First-principles data

ωB97M-V/SMD//B3LYP-D4 with no outer waters run on aqueous species Rh(NH₃)₆³⁺, singlet state, octahedral geometry finished: Rh partial atomic charge (IAO) = 1.17 e, average net charge per ammonia ligand from IAO population analysis = 0.30 e, q_IAO(most positive H) = 0.349 e